crystal & space group & system & method & remark & m$_e$* [m₀] \\
\hline
C4H9N7 & P21/m & at 4 GPa & r²SCAN+rVV10 & - & 2.82 \\
Ta$_3$NbO$_{10}$ & Cm & - & r²SCAN & doubtful & 0.47 \\
BaCaPb & P4/nmm & - & HISS & - & 0.20 \\
CS2 & P42/mnm & - & rVV10 & - & 1.03 \\
C38H52N2Te2 & P-1 & - & rVV10 & doubtful: the cell isn't fully relaxed & 1.91 \\
C$_4$H$_{11}$NO$_2$Te & Pmn2$_1$ & - & r²SCAN+D3(BJ) & - & 0.94 \\
NiZnC6N6 & Fm-3m & - & HSE06 & - & 3.24 \\
PdSnS$_2$Te & C2/m & - & OFR2 & - & 0.31 \\
Li$_2$MgCdSb$_2$ & P-4m2 & - & rMGGAC & doubtful & 0.30 \\
Ca2ZrTiO6 & P4/mmm & - & r²SCAN & doubtful & 0.72 \\
C$_5$H$_{10}$N$_{10}$O$_2$ & P-1 & - & HISS & doubtful & 5.12 \\
Sn$_3$S$_4$Se$_2$ & - & freestanding sheet & GLLB-SC & doubtful & 0.39 \\